First-principles data

compound; symmetry; system; functional; remark; result
wurtzite AlN; #186; Be_Al-Li_Al pair, charge -1, spin 1, about C1 symmetry, nucleus: N with 3 Al at 1.89 to 1.90 Å and 1 Li at 2.30 Å, 3.44 Å from the atom with the most spin; HSE06; -; "principal ¹⁴N hyperfine value (smallest in size) -6.29 MHz; principal ¹⁴N hyperfine value (middle in size) -6.65 MHz; principal ¹⁴N hyperfine value (largest in size) 44.6 MHz; core-polarization part of the isotropic ¹⁴N hyperfine coupling -16.9 MHz"
periclase (MgO); -; Ti_Mg-V_O pair, charge 0, spin 1, about C4v symmetry, nucleus: Ti with 5 O at 2.14 to 2.27 Å, part of the defect and with the most spin; DD-PBE0 on HSE06 geometries; "transition-metal guests' couplings missed their lab check; much of the isotropic part may be the PAW potential's error; the orbital term is left out, and may be large"; isotropic ⁴⁷Ti hyperfine coupling a 26.3 MHz
interface model of orthorhombic Hf0.5Zr0.5O2(100) on a-SiO2; -; "O atom (bonded to 2 Si at 1.69 to 1.73 Å, 1 Zr at 2.47 Å and 1 Hf at 2.82 Å; 2.5 Å from the defect's centre; 0.3 Å into the amorphous SiO2 from the interface) at an O vacancy (charge +2; 0.4 Å into the orthorhombic Hf0.5Zr0.5O2 from the interface) in a stack"; HSE06 ΔSCF; "atoms' shifts narrowly missed their lab check; one small model of the interface; the alloy is an ordered stand-in; includes this model's interface dipole"; core-level O 1s binding-energy shift (relative to the mean line inside the orthorhombic Hf0.5Zr0.5O2 without the defect) 2.93 eV
silicon–bromine bond cleavage by HF in aqueous media on a halogen-etched silicon surface modeled as a Si(SiH3)3–Br cluster; -; 1 extra explicit H2O, 1 M etchant, associative mechanism; DLPNO-CCSD(T)/CBS//B3LYP-D4 plus ωB97M-V/SMD solvation; "this method missed its lab check; the change with temperature is unreliable"; log10 of the Eyring rate per bond in s⁻¹ (80 °C, 1 mol/L of etchant) 4.2